Simulation summary

Compound & Case & Method & Remark & Result \\
\hline
HF-adsorbed hydroxylated β-Ga$_2$O$_3$(010) (2.9 HF/nm² on a surface with 5.8 terminal and 5.8 bridging OH/nm²) & reaction HF(g) → HF(surface, split or whole), 1.37 nm^2 surface supercell & RPBE//r2SCAN+rVV10 & not checked against measurements; the starting surface has a lower form & integral reaction energy at this coverage, averaged from zero coverage -0.68 eV; mean reaction energy between 1.5 nm⁻² and this coverage -0.63 eV \\
Cl/ZrN(100) with 14.3 Cl atoms nm⁻² adsorbed on the originally clean surface & reaction Cl(g) → Cl(surface), 0.84 nm^2 surface supercell & RPBE//r2SCAN+rVV10 & not checked against measurements; a rebuilt layer, which a real surface needn't reach; its electronic state is in doubt; the slab may be too thin; this coverage is unstable against its neighbours, or a lower structure was missed & integral reaction energy at this coverage, averaged from zero coverage -3.18 eV \\